First-principles data

PET-MAD-S 1.6 (machine-learned potential) predicts that InAlB2Sb3P (space group Pmm2) has an E_f of 0.2 eV/atom.
GGA-PBEsol predicts that MgTiZnGa (space group Pmmm) (remark: without LO-TO splitting) has a highest Γ-point phonon frequency of 325 1/cm.
GGA-PBEsol gives BaCaZnSn (space group F-43m) a calculated band-gap energy of 0.0 eV.
vdW-DF gives In5AsSb4 (space group Imm2) a calculated band-gap energy of 0.0 eV.
HSE06 predicts that LaCeIr2Ga6 (space group Amm2) (biaxially strained by -1% in the (001) plane) has a volume per atom of 19 Å3/atom.
B3PW91 predicts that K2HfTeO6 (space group Fm-3m) (+2.4% uniaxial strain along [001]) has a calculated smallest direct gap of 4.332 eV.
r²SCAN gives HgMoO4 (space group C2/c) a maximum first-shell bond length around oxygen of 2.385 Å.
GGA-PBEsol gives In3NAs2 (space group P3m1) (remark: without LO-TO splitting) a highest Γ-point phonon frequency of 484 1/cm.
r2SCANh predicts that CsClF2 (space group R-3m) has a calculated smallest direct gap of 5.258 eV.
r2SCAN50 predicts that Ag2HgZrTe4 (space group I-42m) has a calculated band-gap energy of 3.0 eV.
r²SCAN gives In3AlP3Bi (space group Cm) a ρ_calc of 5.188 g/cm^3, a mean nearest-neighbour distance of 2.527 Å, a lattice constant a of 14.04 Å, a b of 4.226 Å, a unit-cell parameter c of 7.373 Å and a cell angle beta (conventional cell) of 99.79 °.
HSE06+D3(BJ) predicts that cinnabar-type HgSe (biaxially strained by -1.5% in the (11-20) plane) has a frequency of the lowest Γ-point optical mode (negative values denote imaginary frequencies) of 30.38 1/cm.
GGA-PBEsol predicts that HfTiGe2Si2 (space group C2) has an incompressibility of 137 GPa.
GGA-PBEsol gives MoFeIr2 (space group I-4m2) a θD^el of 468.0 K.
r2SCAN+SOC predicts that Rh3AgGa2 (space group P2/m) has an E_f of -0.4 eV/atom.
r²SCAN predicts that In5AlP4As2 (space group P3m1) (biaxially strained by +0.8% in the (0001) plane) has a volume per atom of 26 Å3/atom.
r2SCAN+D3(BJ) predicts that BiN2F5 (space group Immm) ([010], [100] shear strain component = +3.6%) has a mean nearest-neighbour distance of 1.767 Å, a minimum first-shell distance around F of 1.963 Å and a maximum first-shell bond length around fluorine of 2.139 Å.
r²SCAN predicts that Re2As3P5 (space group P1) has a ρ_calc of 7.236 g/cm^3, a mean nearest-neighbour distance of 2.311 Å, a lattice constant a of 5.374 Å, a b of 6.181 Å, a unit-cell parameter c of 6.200 Å and an average of the 6 shortest interatomic distances from the Re site of 2.424 Å.
PET-OMat-S+D3(BJ) (machine-learned potential) gives NOF (space group P212121) a frequency of the lowest Γ-point optical mode (negative values denote imaginary frequencies) of 43.19 1/cm.
HSE06 gives CaAlGaSe4 (space group Ama2) (remark: doubtful) a reciprocal of the direction-averaged inverse hole effective mass of 0.592 m_e.
r²SCAN predicts that Ba3SrTa2S9 (space group P-3m1) has a volume per atom of 27 Å3/atom.
GGA-PBEsol predicts that RbLi2InCl6 (space group R-3) has an electron band mass of 0.77 m_e.
GGA-PBEsol predicts that Pb5C4Ge (space group I-4) has a frequency of the lowest Γ-point optical mode (negative values denote imaginary frequencies) of 59.12 1/cm.
LDA gives Ti2TaAl5 (space group Pmmm) a density of states N(E) averaged over approximately EF ± 0.2 eV of 0.411 states/eV per atom.